At the r²SCAN+U level, B2 Cs2 O7 Pu1 (No. 15) shows a V/N of 17.4 Å3/atom.
According to r2SCAN, Au1 Gd2 Ge1 (No. 38) has a density of states at the Fermi energy of 0.56 per eV per atom.
At the r2SCAN level, B10 Ba4 Cl1 F2 Na1 O18 (No. 14) shows a C11 of 160 GPa, a C12 of 37.6 GPa, a C13 of 53.0 GPa, a C22 of 129 GPa, a C23 of 42.5 GPa and a C33 of 164 GPa.
According to r2SCAN, Ag1 Ca1 F3 (No. 62) has a bulk modulus B_0 of 69 GPa.
According to r²SCAN+rVV10, H3 K1 O6 Se2 (No. 14) has a K-site V_zz of -1.43 ×10²¹ V/m², a K quadrupolar asymmetry parameter η_Q of 0.26, a K quadrupolar coupling magnitude of 2.09 MHz and a highest K NQR frequency of 1.05 MHz.
At the r²SCAN+rVV10 level, C14H15N3 (No. 9) shows a conduction-band effective mass of 5.20 m_0.
At the r²SCAN+rVV10 level, C12H17PS (No. 1) shows a closest C–H contact distance of 1.08 Å, a distance between nearest carbon atoms of 1.39 Å, a closest C–P contact distance of 1.81 Å and a closest P–S contact distance of 1.96 Å.
At the r2SCAN level, La1 Ni1 Rh2 (No. 166) shows a real part ε_1 of the complex permittivity for 633 nm light of -8.6 and an ε″(633 nm) of 26.
At the r2SCAN level, F6 Rb1 Ru1 Tl2 (No. 59) shows a closest Ru–F contact distance of 1.99 Å, a closest Rb–F contact distance of 2.72 Å and a closest Tl–F contact distance of 2.74 Å.
At the r²SCAN with spin–orbit coupling level, Cu2 Se3 Si1 (No. 36) shows a valence-band spin splitting Δ_v of 6 meV, a spin splitting of the conduction band of 0.00 meV and a k-linear conduction-band spin-splitting coefficient of 0.09 eV Å.
At the r²SCAN+rVV10 level, F3 H4 N1 O1 Ti1 (No. 28) shows an average Bader charge of N of -1.15 e, an average Bader charge of H of 0.51 e, an average Bader charge of Ti of 2.46 e, an average Bader charge of O of -1.14 e and an average Bader charge of F of -0.73 e.
According to r2SCAN, Hf4O (Fdd2) has a C11 of 280 GPa, a C12 of 93.8 GPa, a C13 of 72.9 GPa, a C22 of 233 GPa, a C23 of 126 GPa and a C33 of 216 GPa.